formula; case; theory; remark; result
H interstitial in 4:1:1 (In:Ga:Sn) amorphous In-Ga-Sn oxide; Δμ = 0 relative to ½H2, EF = CBM, sample 1 with 155 atoms; DD-PBE0; "a learned potential made the glass; the activation energy is too high, to judge by measurements on In-Ga-Zn oxides"; E_f + Em (lowest formation energy, long-range migration barrier), q = +1 0.21 eV
splitting of surface-bound CH3CH2I into surface-bound C2H5 and one iodine adatom on iridium (111) precovered with methylcyclopentadienyl at an areal density of 1.9 nm⁻²; in-plane cell area 1.61 nm²; harmonic transition-state theory on RPBE//rev-vdW-DF2; "any barrier to entering the layer is left out; further bonds break past the saddle"; log10 of the reactive sticking coefficient at 300 °C, neglecting site blocking by the layer -10.5
Sb impurity in the Σ5 (001) twist GB of fcc Cu; areal solute density 1/0.64 nm⁻²; DFT-PBEsol; only its sign in r2SCAN was checked against measurements; change in ideal work of separation per segregant atom, Rice-Wang thermodynamic model, segregant at its most favourable site on either fracture surface (negative if embrittling) -1.13 eV
reaction Ta((CH3)3CN)* → Ta* + (CH3)3CN* on Al-terminated Al3Ta(110) precovered with 17.2 Al per nm²; in-plane cell area 1.4 nm²; RPBE//rev-vdW-DF2; "this method puts whole depositions too far uphill; the surface itself rearranges; the layer rearranges into a higher form than its reference, and a lower one may exist; an adsorbed state may be short-lived"; reaction energy for separately adsorbed reactants and products 0.31 eV